r2SCAN gives K2Be3SiAs4 (space group C222) an arsenic 4p band centre (filled states only, valence band top at zero) of -2.78 eV.